According to r2SCAN+D3(BJ), a neutral Mo-on-vanadium antisite defect in V2WMoS8 (space group P-6m2) (36-atom cell, chemical potentials of the pure elements) has a formation energy of 0.49 eV.
According to MACE-MPA-0 (machine-learned potential), a neutral In vacancy (site 1 of 7) in In7NAs6 (space group R3m) (42-atom cell, from the pure elements) has a formation energy of 2.83 eV.
According to GGA-PBEsol, neutral B in an interstitial position in Mn3Fe3Ge2 (space group P-6m2) (24-atom cell, chemical potentials of the pure elements) has a formation energy of 0.29 eV.
At the GGA-PBEsol level, a neutral missing Au atom (site 4 of 5) in Sr2Au7Zn (space group P-4m2) (30-atom cell, chemical potentials of the pure elements) shows a formation energy of 0.67 eV.
At the GGA-PBEsol level, the neutral Zn self-interstitial in Ca5MgZn2 (space group Fmmm) (32-atom cell, chemical potentials of the pure elements) shows a formation energy of 0.19 eV.
According to GGA-PBEsol, a neutral Ag vacancy (next to 4 Ag, 5 Ba and 1 Ga) in Ba3Ag8Ga3 (space group P-1) (28-atom cell, from the pure elements) has a formation energy of 0.47 eV.
According to HSE06, a neutral missing Al atom (site 5 of 5) in Al5As2Sb3 (space group Cm) (70-atom cell, chemical potentials of the pure elements) (remark: doubtful: it includes the strain energy of another functional's geometry) has a formation energy of 3.71 eV.
According to HSE06, a neutral Zr interstitial in ZrTaV2Ge2 (space group P4mm) (24-atom cell, from the pure elements) (remark: doubtful: it includes the strain energy of another functional's geometry) has a formation energy of 8.44 eV.
According to r2SCAN+rVV10, a neutral missing Ti atom in Ti4P3 (space group I-43d) (supercell of 28 atoms, under phosphorus-rich conditions) has a formation energy of -0.09 eV.
At the LDA level, a neutral As-on-In antisite defect (site 1 of 3) in In5As3Sb2 (space group C2/m) (30-atom cell, chemical potentials of the pure elements) (remark: doubtful: it includes the strain energy of another functional's geometry) shows a formation energy of 0.41 eV.
At the PET-MAD-S 1.6 (machine-learned potential) level, a neutral missing Ga atom (3-fold site) in La2Cu3Ga6 (space group P31m) (33-atom cell, chemical potentials of the pure elements) shows a formation energy of 1.74 eV.
At the OFR2 level, a neutral missing In atom in Hf4InGa (space group P4/mcc) (24-atom cell, chemical potentials of the pure elements) (remark: doubtful: it includes the strain energy of another functional's geometry) shows a formation energy of 1.57 eV.
According to r²SCAN, a neutral Cu-on-Ti antisite defect in Ti2CoCuAl4 (space group R-3m) (32-atom cell, chemical potentials of the pure elements) has a formation energy of -1.58 eV.
At the BEEF-vdW level, a neutral missing Zn atom (site 2 of 2) in Hf5CuZn4 (space group P4/mmm) (40-atom cell, chemical potentials of the pure elements) (remark: doubtful: it includes the strain energy of another functional's geometry) shows a formation energy of 1.63 eV.
At the GGA-PBEsol level, a neutral La vacancy in SrLaAuGe (space group F-43m) (32-atom cell, from the pure elements) shows a formation energy of 2.83 eV.
At the vdW-DF2 level, a neutral missing Ge atom (site 5 of 9) in SnGe9Si6 (space group R3m) (48-atom cell, chemical potentials of the pure elements) (remark: doubtful: it includes the strain energy of another functional's geometry) shows a formation energy of 1.03 eV.